{"formula": "Co3Ga (010) surface", "sg": "Pmmn, #59", "case": "half a layer of Co termination above CoGa", "xc": "r²SCAN", "specific surface energy [J/m2]": 1.95}